Computed values

## AlIrLi2 (I4/mmm, No. 139)
LAK results
remark: doubtful: it includes the strain energy of another functional's geometry
formation energy: -0.4 eV per atom